Simulation summary

We ran SCAN+rVV10 on cubic Ta3Ru [Fm-3m] and found that its volume is 16 Å³/atom.

We ran PBEsol on MgCu2In [P4/mmm] and found that its bulk modulus is 91 GPa.

When orthorhombic InB4N3P2 [Imm2] is calculated with PBEsol, the volume is 10 Å³/atom.

When rhombohedral Pt3Cu2 [R-3m] is calculated with PBEsol, the density of states within about 0.2 eV of the Fermi level is 0.834 states/eV per atom, the shear modulus (Hill average) is 85.33 GPa, the Young's modulus (Hill average) is 229.0 GPa, the elastic constant C11 is 417.6 GPa, the elastic constant C12 is 178.4 GPa and the elastic constant C13 is 159.1 GPa.

We ran PBEsol on tetragonal Sn3Si5 [I-42m] and found that its transverse speed of sound in a polycrystal is 3.211 km/s and its elastic Debye temperature is 362.8 K.

We ran LDA on InAlSe3 [R3c] and found that its formation energy is -0.6 eV/atom.

We ran HSE06 on tetragonal CuIn4AlTe8 [P-42m] and found that its volume is 34 Å³/atom.

We ran PBEsol+SOC on Zr2MgAl [Cmmm] (on the lattice of Zr2ZnAl) (remark: doubtful) and found that its mean Fermi velocity is 3.215 10⁵ m/s.

When GeS2 [I-42d] (at 2 GPa) is calculated with PBEsol, the lowest optical phonon at the zone centre (negative if imaginary) is 97.70 cm⁻¹, the mean lattice thermal conductivity at 300 K is 4.389 W/(m K), the lattice thermal conductivity across the c axis at 300 K is 3.361 W/(m K), the lattice thermal conductivity along the c axis at 300 K is 6.446 W/(m K) and the mean lattice thermal conductivity at 300 K with a single isotope of each element is 4.506 W/(m K).

When tetragonal AuAg2Zn [P4/mmm] is calculated with PET-OMat-S (machine-learned potential), the elastic constant C44 is 32.22 GPa, the Poisson's ratio (Hill average) is 0.391, the longitudinal speed of sound in a polycrystal is 3.339 km/s, the transverse speed of sound in a polycrystal is 1.415 km/s and the elastic Debye temperature is 185.1 K.

When Ta3Nb5Pt2 [Amm2] is calculated with r2SCAN+D3(BJ), the formation energy is -0.2 eV/atom.

When PtIrAl2 [Fm-3m] is calculated with PBEsol, the density of states within about 0.2 eV of the Fermi level is 0.606 states/eV per atom and the mean Fermi velocity is 5.081 10⁵ m/s.

When monoclinic Y2NO [C2/m] is calculated with r2SCAN, the lattice constant a is 5.922 Å, the lattice constant b is 3.421 Å, the lattice constant c is 5.945 Å, the density is 6.074 g/cm³, the mean distance to the nearest neighbour is 2.406 Å and the mean distance from N to its 6 nearest neighbours is 2.391 Å.

When trigonal BAl3SbAs3 [P3m1] is calculated with TASK, the calculated band gap is 0.0 eV.

We ran PET-OMAD-S (machine-learned potential) on trigonal Y2Tl2SSe3 [P3m1] and found that its lowest optical phonon at the zone centre (negative if imaginary) is 33.43 cm⁻¹.

When hexagonal Mo4SnGeC2 [P-6m2] (lattice parameters set to Mo4AlGeC2 values) is calculated with PBEsol, the resistivity at 300 K is 36 μΩ cm.

When trigonal Sn4SiGe3 [P3m1] is calculated with r2SCAN+D3(BJ), the formation energy is 0.1 eV/atom.

When monoclinic FeRu2Co3Ga6 [C2/m] is calculated with PBEsol+DMFT, the calculated band gap is 0.0 eV.

We ran r2SCAN on HfTiGe2Si2 [C2] and found that its electron-phonon coupling constant λ is 0.362 and its electrons' mean free path at 300 K is 10.32 nm.

We ran SevenNet-l3i5 (machine-learned potential) on trigonal AuPbAs [P3m1] (remark: without LO-TO splitting) and found that its highest zone-center phonon is 120 cm-1.

When monoclinic GaAl6Sb3As4 [C2/m] is calculated with PBEsol, the density of states within about 0.4 eV of the Fermi level is 0.360 states/eV per atom.

We ran LDA on cubic MgZr3As [Pm-3m] (remark: without LO-TO splitting) and found that its highest zone-center phonon is 401 cm-1.

We ran PET-OMAD-S (machine-learned potential) on tetragonal SrCuSeF [P4/nmm] (-1% uniaxial strain parallel to [110]) and found that its lowest optical phonon at the zone centre (negative if imaginary) is 50.98 cm⁻¹.

When tetragonal BaSrCu [I4mm] is calculated with PBEsol, the formation energy is 0.1 eV/atom.